Task: estimate the r2SCAN+rVV10 result for HS<sub>2</sub>IO<sub>8</sub> in P2<sub>1</sub>/c, #14.
Answer: 1s orbital population per H atom (occupied states) 0.4, H 1s-band center vs. VBM (occupied states) -8.99 eV, 3p orbital population per S atom (occupied states) 1.3, S 3p-band center vs. VBM (occupied states) -6.46 eV, 5p orbital population per I atom (occupied states) 3.3 and I 5p-band center vs. VBM (occupied states) -3.02 eV

Q: What does r2SCAN+rVV10 give for Ni<sub>2</sub>WSe<sub>4</sub> in I-42m, #121?
A: The PDOS(E<sub>F</sub>) of nickel 3d orbitals per eV per atom of Ni is 1.21, the PDOS(E<sub>F</sub>) of tungsten 5d orbitals per eV per atom of W is 0.31 and the PDOS(E<sub>F</sub>) of selenium 4p orbitals per eV per atom of Se is 0.29.

Task: estimate the r2SCAN meta-GGA result for Zn7Ga in Fm-3m.
Answer: ⟨q<sub>Bader</sub>⟩(Zn) 0.02 e and ⟨q<sub>Bader</sub>⟩(Ga) -0.11 e

Q: What does r2SCAN meta-GGA give for NbPd<sub>3</sub>Al<sub>2</sub> in P4/mmm, #123?
A: The V/N is 14.8 Å³ per atom.

Q: What does r2SCAN meta-GGA give for ordered Zr<sub>0.5</sub>Ti<sub>0.5</sub>Si in P2<sub>1</sub>/m, #11?
A: The N(E<sub>F</sub>) is 0.24 per eV per atom.

Q: What does r2SCAN meta-GGA give for Rb<sub>3</sub>GdSb<sub>2</sub>O<sub>6</sub> in P-3m1, #164?
A: The V/N is 20.5 Å³ per atom.

Task: estimate the r2SCAN+rVV10 result for C<sub>12</sub>H<sub>25</sub>NO<sub>13</sub> in P1, #1.
Answer: m<sub>e</sub>* at 9° from b 29 m₀

Q: What does r2SCAN meta-GGA give for NbMnIr<sub>6</sub> in P-6m2, #187?
A: The magnitude of the Mn quadrupole coupling constant is 7.39 MHz and the highest ν<sub>NQR</sub>(Mn) is 2.17 MHz.